[HSE06 hybrid DFT] Na2SnBr4 (Cmmm), neutral Sn interstitial, 28-atom cell: calculated widest gap in the density of states around EF = 1.865 eV, calculated energy gap between occupied and unoccupied states = 1.131 eV
[HSE06 hybrid DFT] CdZn3Te4 (R3m), neutral Te vacancy (site 1 of 4), 32-atom cell: calculated widest gap in the density of states around EF = 1.657 eV, calculated energy gap between occupied and unoccupied states = 1.657 eV